First-principles data

When ordered KI1.5Cl0.5 (space group P-1, triclinic) is calculated with DFT (PBEsol) (remark: doubtful: the cell and its end members may not have kept one structure), the excess enthalpy over a mechanical mixture of C2/m KCl2 and C2/m KI2 is 16.45 meV atom⁻¹.